First-principles data

We ran r2SCAN on MgZnHfO4 (Imma) and found that its Zn 3d PDOS per atom integrated over occupied states is 9.9, its zinc 3d band centre (filled states only, valence band top at zero) is -4.12 eV, its Hf 5d PDOS per atom integrated over occupied states is 1.8, its hafnium 5d band centre (filled states only, valence band top at zero) is -3.29 eV, its O 2p PDOS per atom integrated over occupied states is 5.2 and its oxygen 2p band centre (filled states only, valence band top at zero) is -2.14 eV.

When monoclinic Na3PaSn2S6 (C2/m) is calculated with r2SCAN, the Pa 6d PDOS per atom integrated over occupied states is 2.8, the Pa 5f PDOS per atom integrated over occupied states is 1.6, the protactinium 5f band centre (filled states only, valence band top at zero) is -1.80 eV, the Sn 5s PDOS per atom integrated over occupied states is 1.9, the tin 5s band centre (filled states only, valence band top at zero) is -4.99 eV and the Sn 5p PDOS per atom integrated over occupied states is 1.6.

We ran r2SCAN+rVV10 on monoclinic Ge2OF4 (Cc) and found that its Ge 4s PDOS per atom integrated over occupied states is 1.1, its germanium 4s band centre (filled states only, valence band top at zero) is -4.69 eV, its Ge 4p PDOS per atom integrated over occupied states is 0.9, its germanium 4p band centre (filled states only, valence band top at zero) is -3.88 eV, its O 2p PDOS per atom integrated over occupied states is 5.0 and its oxygen 2p band centre (filled states only, valence band top at zero) is -2.70 eV.

When tetragonal ordered RuGe0.2Si0.8 (P4/mmm) is calculated with r2SCAN, the Si 3p PDOS per atom integrated over occupied states is 2.5 and the occupied Si 3p band center relative to the Fermi level is -5.61 eV.

We ran r2SCAN on alpha-SrGe(PO4)2 and found that its Ge 4s PDOS per atom integrated over occupied states is 0.6, its germanium 4s band centre (filled states only, valence band top at zero) is -9.64 eV, its Ge 4p PDOS per atom integrated over occupied states is 1.0, its germanium 4p band centre (filled states only, valence band top at zero) is -6.60 eV, its P 3p PDOS per atom integrated over occupied states is 1.1 and its phosphorus 3p band centre (filled states only, valence band top at zero) is -5.14 eV.

We ran r2SCAN+rVV10 on monoclinic C15H17BrN2O4 (P2_1) and found that its C 2p PDOS per atom integrated over occupied states is 2.7, its carbon 2p band centre (filled states only, valence band top at zero) is -4.54 eV, its H 1s PDOS per atom integrated over occupied states is 0.7, its hydrogen 1s band centre (filled states only, valence band top at zero) is -4.99 eV, its O 2p PDOS per atom integrated over occupied states is 4.6 and its oxygen 2p band centre (filled states only, valence band top at zero) is -3.09 eV.

We ran r2SCAN+rVV10 on monoclinic CsKAgBr3 (P2_1/m) and found that its Cs 5p PDOS per atom integrated over occupied states is 6.0, its cesium 5p band centre (filled states only, valence band top at zero) is -6.77 eV, its K 3p PDOS per atom integrated over occupied states is 6.0, its potassium 3p band centre (filled states only, valence band top at zero) is -11.70 eV, its Ag 4d PDOS per atom integrated over occupied states is 9.9 and its silver 4d band centre (filled states only, valence band top at zero) is -2.14 eV.

We ran r2SCAN on tetragonal AgGa3As2Se2 (P-4m2) and found that its Ag 4d PDOS per atom integrated over occupied states is 9.9, its silver 4d band centre (filled states only, valence band top at zero) is -3.48 eV, its Ga 4s PDOS per atom integrated over occupied states is 1.1, its gallium 4s band centre (filled states only, valence band top at zero) is -7.32 eV, its Ga 4p PDOS per atom integrated over occupied states is 1.8 and its As 4s PDOS per atom integrated over occupied states is 1.4.